r2SCAN gives Nb2CN (space group Amm2) a formation energy from the elements of -0.85 eV per atom.
PBEsol predicts that PbCaH4 (space group Pmn2_1) has a formation energy from the elements of -0.09 eV per atom.
MACE-MPA-0+D3(BJ) (machine-learned potential) gives a freestanding sheet of Hf3Se5S (space group P31m) (1 layer) a formation energy from the elements of -1.33 eV per atom.
optB88-vdW gives a sheet of TaMoSe4 (space group C2/m) (1 layer) (remark: doubtful: it includes the strain energy of another functional's geometry) a formation energy from the elements of -0.64 eV per atom.
PBE predicts that ordered InAs0.5Sb0.5 (space group P3m1) has a formation energy from the elements of -0.15 eV per atom.
PBE+D3(BJ) predicts that a sheet of BiSbTe3 (space group C2/m) (1 layer) has a formation energy from the elements of -0.08 eV per atom.
SevenNet-0 (machine-learned potential) predicts that IrPd2NiGe2 (space group P21/m) has a formation energy from the elements of -0.43 eV per atom.
PBE predicts that In3PbAl8 (space group P-3m1) has a formation energy from the elements of 0.19 eV per atom.